HSE06 on r²SCAN geometries run on Ga-Zn-O in the amorphous phase (Ga:Zn at. ratio 1:1), Ga atom (neighbours O at 1.79, 1.86, 1.89 and 1.90 Å; nearest metal Ga at 2.96 Å; 5.03 Å from the defect) at an O vacancy (charge +1; the missing O was bonded to 1 Ga and 2 Zn; nearest metals Zn at 1.6 Å, Zn at 2.0 Å, Ga at 2.8 Å, Ga at 3.2 Å and Ga at 3.4 Å) (remark: not checked against measurements; a learned potential made the glass; this method's Ga and In couplings were 30 to 70% too small in two measured radicals; the isotropic part lacks core polarization; this form is never the stable one in HSE06) finished: ⁶⁹Ga isotropic hyperfine coupling constant = 42.2 MHz, ⁶⁹Ga hyperfine tensor principal component with the smallest absolute value = 40.7 MHz, intermediate-magnitude principal component of the gallium-69 hyperfine interaction = 40.7 MHz, gallium-69 principal hyperfine parameter A of largest magnitude = 45.3 MHz
r²SCAN+rVV10//rev-vdW-DF2 run on Langmuir–Hinshelwood reaction HI(a) + O(a) → OH(a) + I(a) on the Si-terminated (011) face of IrSi (Miller indices for b < a < c) (remark: not checked against measurements) finished: reaction energy for separately adsorbed reactants and products = -2.68 eV
HISS run on indium monophosphide, Ga replacing P (GaP), spin magnetic moments of 2 and 3 μB in charge states +2 and +1, respectively (remark: one charge is never the lowest (negative U); the same atoms are lower as another defect; the spin is unsure; such values missed their lab check) finished: Eem^vert (e⁻ capture, initial q = +2) = 0.77 eV, optical ionization energy (vertical) for hole detrapping from charge +2 = 0.96 eV
PBE0-D3(BJ)/SMD//B3LYP-D4 run on silicon nitride wet-etch step in which aqueous H₃O⁺ breaks the Si-N bond of the model cluster Si(NH₂)F₂-NH₂ by acid hydrolysis, 3 additional explicit water molecules, 1 M etchant, associative mechanism (remark: this method missed its lab check) finished: Gibbs free energy of TS4 (Si–O bond formation) relative to the separated reactants at 25 °C = -42.7 kJ mol⁻¹, Gibbs free energy of the fifth intermediate (adduct) relative to the separated reactants at 25 °C = -74.2 kJ mol⁻¹, Gibbs energy of the fifth transition state relative to the separated reactants (Si-N breaks and H transfer, 25 °C) = -14.4 kJ/mol, relative free energy of the product complex (PC) at 25 °C, with the sum of the isolated reactants set to zero = -112.8 kJ mol⁻¹
r²SCAN+rVV10 run on clean Cu(111) surface, reaction [C2H3O2]* + HfCl4 → Cl* + [C2H3O2]HfCl3* at a full inhibitor layer of acetic acid (bound by AcOH → C2H3O2* + ½ H2; 6.7 per nm²), 1.48 nm² supercell (remark: not checked against measurements) finished: energy of the transition state with respect to the separated reactants = -0.56 eV, surface reaction barrier starting from the adsorbed state = 0.49 eV, reaction energy with the products still adsorbed, referenced to the separated reactants = -1.38 eV
LAK run on Pt₅SiSb (P4/mmm), crystal structure from r2SCAN finished: Sharvin conductance per unit area through the (001) plane = 0.561 ×10¹⁵ S/m², Sharvin conductance per unit area through the (100) plane = 0.376 ×10¹⁵ S/m², Sharvin conductance per unit area through the (110) plane = 0.419 ×10¹⁵ S/m², Sharvin conductance per unit area through the (101) plane = 0.443 ×10¹⁵ S/m², Sharvin conductance per unit area through the (111) plane = 0.429 ×10¹⁵ S/m²
r²SCAN run on In-Ga-Zn oxide (amorphous, 2:1:3 metal atomic ratio), O atom (bonded to 2 In and 2 Zn; 2.66 Å from the defect) at an O vacancy (charge +2; the missing O was bonded to 1 In, 1 Ga and 2 Zn; nearest metals Zn at 2.1 Å, Zn at 2.2 Å, In at 2.4 Å, Ga at 2.5 Å and In at 3.0 Å) (remark: not checked against measurements; a learned potential made the glass; without the cell's charged background, about 0.2 eV higher per unit of positive charge; with the core hole its sign may differ) finished: O 1s XPS binding energy shift (initial-state approximation) referenced to the mean of all O sites in the defect-free film = 0.12 eV, O 1s BE shift (initial state only, same atom, defective minus pristine) = 0.33 eV
r²SCAN run on In-Zn-O in the amorphous phase (In:Zn at. ratio 1:1), In atom (bonded to 6 O; 3.50 Å from the defect) at an O vacancy (charge +2; the missing O was bonded to 3 In and 1 Zn; nearest metals In at 2.1 Å, Zn at 2.5 Å, In at 2.6 Å, In at 2.6 Å and In at 3.5 Å) (remark: not checked against measurements; a learned potential made the glass; includes a lasting rearrangement of the glass; without the cell's charged background, about 0.2 eV higher per unit of positive charge; with the core hole its sign may differ) finished: In 1s XPS binding energy shift (initial-state approximation) referenced to the mean of all In sites in the defect-free film = -0.53 eV, In 1s BE shift (initial state only, same atom, defective minus pristine) = -0.43 eV
r²SCAN+rVV10 run on B/P co-doped amorphous silica (3 B and 2 P per 14 Si, Si₂₈B₆P₄O₇₅ supercell), one H2O molecule, at rest in the deepest energy well of a single cell, centered 1.93 Å from the closest atom of the undisturbed matrix, with a closest contact of 1.36 Å between H and O (remark: the glass is a bond-switching model) finished: highest harmonic frequency of the guest (host atoms fixed) = 3580 cm-1, guest harm. vib. freq. (2nd highest, glass fixed) = 2360 cm-1, harmonic wavenumber ν̃ of the 3rd highest guest mode in a rigid glass matrix = 1630 cm-1, rigid-host harmonic frequency ω of guest mode 4 (in descending order of frequency) = 1090 cm-1, rigid-host harmonic frequency ω of guest mode 5 (in descending order of frequency) = 980 cm-1, rigid-host harmonic frequency ω of guest mode 6 (in descending order of frequency) = 580 cm-1
HSE06 on r²SCAN geometries run on In-Ga-Zn oxide (amorphous, 5:1:3 metal atomic ratio), O atom (bonded to 3 In and 1 Zn at 1.96 to 2.41 Å), sample 4, generated by quenching, no defect introduced (remark: such values missed their lab check; a learned potential made the glass) finished: ¹⁷O quadrupole coupling C_Q (eQV_zz/h) = 3.08 MHz
r²SCAN+rVV10 run on low-cristobalite SiO₂(101) (single-silanol coverage: 4.9 nm⁻²), band of the O-C stretch of CH3 bonded to O (the 2nd highest in wavenumber of 3 such; one mode per cell) at the reacting site after the step O-H* + Hf(OMe)4 → O-Hf(OMe)3* + MeOH, cell area 1.6 nm² (remark: not checked against measurements; the product may have lower forms) finished: infrared intensity I⊥ (per cell, field perpendicular to the surface plane) = 59 km/mol
HSE06 run on rhenium atom replacing selenium in a free-standing 2H-WSe₂ monolayer (remark: such sites, shapes and spins missed their lab check) finished: d_min(Re–W) in charge state -1 = 2.41 Å, Bader partial charge on the Re atom, cell charge -1 = -0.07 e
HSE06 on r²SCAN geometries (VASP) run on elemental silicon (Fd-3m), Si-site Al at the (111) ESF, charge state -1, relative to its bulk site (remark: not checked against measurements) finished: E_site at d = 1.2 Å from the fault center (cubic layer) = -0.023 eV, site energy at 2.0 Å from the fault center (hexagonal stacking) = -0.028 eV, site energy at 4.3 Å from the fault center (hexagonal stacking) = -0.030 eV
rev-vdW-DF2 run on Zn(C₂H₅)₂(ads) on Cl-precovered Rh(111) with an Cl areal density of 6.0 × 10^14 cm⁻², surface cell area 1.01 nm² finished: longest zinc-carbon bond length in the adsorbate = 1.99 Å, longest C–C bond in the adsorbed species = 1.53 Å
r²SCAN+rVV10 run on hydroxylated ZrO₂(-111) in the monoclinic phase, with 4.5 bridging OH/nm², MoO2Cl2 adsorbed on a full inhibitor layer of ethanol (bound by EtOH + OH* → C2H5O* + H2O; 4.5 per nm²), less one molecule per cell,, 1.33 nm² supercell finished: minimum Cl(molecule)–Zr(surface) distance = 2.69 Å, minimum O(molecule)–Zr(surface) distance = 2.25 Å, minimum Mo(molecule)–O(surface) distance = 2.02 Å, z(Mo, precursor) − z(top heavy atom, undisturbed layer) = -1.3 Å, sum of the Bader net atomic charges over the adsorbed molecule = -0.28 e
rev-vdW-DF2//r²SCAN+rVV10 run on fluorinated β-Ga2O3(010), with 11.6 F per nm², reaction Ga(OiPr)2* + F* + iPrOH(g) → Ga(OiPr)3* + HF(g) at a top Ga atom (originally bonded to 3 F and 2 O), 1.37 nm² cell (remark: not checked against measurements; a state may be metastable; the surface is metastable, as it has a lower form) finished: ΔE_rxn for the ligand-uptake step = 0.46 eV